First-principles data

(11-20)-oriented NiCoSi4 surface [R-3m, #166], 5.7 Å thick layer / PBEsol / mean distance to the nearest neighbour: 2.291 Å / distance between the film's outermost nuclei: 3.827 Å / shortest distance between two atoms: 2.274 Å
(010)-oriented orthorhombic dicobalt phosphide surface, 3.5 Å thick layer / PBEsol / mean distance to the nearest neighbour: 2.162 Å / distance between the film's outermost nuclei: 1.831 Å / shortest distance between two atoms: 2.150 Å
NaNbO3 [R3c], (11-20) surface, 8.1 Å film / LDA / mean distance to the nearest neighbour: 1.928 Å / distance between the film's outermost nuclei: 8.816 Å / shortest distance between two atoms: 1.724 Å
zirconium mononitride, (10-10) thin film, approx. thickness 8 Å, Hf instead of the outermost Zr / PBE / mean distance to the nearest neighbour: 2.234 Å / height between the outermost atoms: 6.862 Å / distance from a replaced site to the nearest atom of the rest of the film: 2.188 Å
(001)-oriented rutile hafnium dioxide surface, 9.6 Å thick layer / PBEsol / mean distance to the nearest neighbour: 1.965 Å / distance between the film's outermost nuclei: 8.076 Å / shortest distance between two atoms: 1.922 Å
(11-20)-oriented NbTiCN surface [R3m, #160], 9.2 Å thick layer / PBEsol / mean distance to the nearest neighbour: 2.075 Å / distance between the film's outermost nuclei: 7.711 Å / shortest distance between two atoms: 1.970 Å
(100)-oriented InNi2Sb surface [Pmn2_1, #31], 3.8 Å thick layer / PBE / mean distance to the nearest neighbour: 2.395 Å / distance between the film's outermost nuclei: 3.287 Å / shortest distance between two atoms: 2.294 Å
(010)-oriented GaInAs2 surface [Cm, #8], 6.2 Å thick layer / PBEsol / mean distance to the nearest neighbour: 2.506 Å / distance between the film's outermost nuclei: 4.766 Å / shortest distance between two atoms: 2.440 Å
Mo2W, (110) thin film, approx. thickness 9 Å, Re instead of the outermost Mo / PBEsol / mean distance to the nearest neighbour: 2.616 Å / height between the outermost atoms: 6.581 Å / distance from a replaced site to the nearest atom of the rest of the film: 2.600 Å
(010)-oriented LiNa5C6 surface [Imm2, #44], 6.1 Å thick layer / r²SCAN / mean distance to the nearest neighbour: 1.865 Å / distance between the film's outermost nuclei: 3.875 Å / shortest distance between two atoms: 1.250 Å
(10-10)-oriented alpha-manganese(II) telluride surface, 14.6 Å thick layer / PBE (remark: not the ground state) / mean distance to the nearest neighbour: 2.816 Å / distance between the film's outermost nuclei: 13.50 Å / shortest distance between two atoms: 2.743 Å
(010)-oriented CoRhAs surface [Pnma, #62], 5.7 Å thick layer / PBE / mean distance to the nearest neighbour: 2.379 Å / distance between the film's outermost nuclei: 4.056 Å / shortest distance between two atoms: 2.318 Å
(11-20)-oriented TiVCN surface [R3m, #160], 5.9 Å thick layer / PBEsol / mean distance to the nearest neighbour: 1.954 Å / distance between the film's outermost nuclei: 4.506 Å / shortest distance between two atoms: 1.879 Å
(010)-oriented SiGeO4 surface [Cmmm, #65], 15.5 Å thick layer / PBE / mean distance to the nearest neighbour: 1.823 Å / distance between the film's outermost nuclei: 14.81 Å / shortest distance between two atoms: 1.718 Å
(10-10)-oriented CuAl surface [R-3m, #166], 6.4 Å thick layer / PBEsol / mean distance to the nearest neighbour: 2.490 Å / distance between the film's outermost nuclei: 5.066 Å / shortest distance between two atoms: 2.466 Å
AsSbSeTe2 [R3m], sheet, 1 layer / PBE+D3(BJ) / mean distance to the nearest neighbour: 2.880 Å / height between the outermost atoms: 6.846 Å / lattice constant a: 4.043 Å